First-principles data

AuScS2 (space group R-3m), at 600 K; r²SCAN; cubic-to-harmonic force ratio in percent at classical thermal displacements 29; four-phonon scattering as a percentage of all scattering of heat-carrying phonons 19; percentage contribution of tunneling to thermal conductivity 4